First-principles data

| compound | functional | remark | separated-electrode WF [eV] | work of separation with slabs frozen at the interface geometry [J/m2] |
|---|---|---|---|---|
| AuPt on amorphous Al2O3 | DFT (r2SCAN) | a learned potential made the glass | 5.29 | 0.828 |
| film of AlFe on a-HfO<sub>2</sub> | DFT (r2SCAN) | a learned potential made the glass | 4.12 | 2.08 |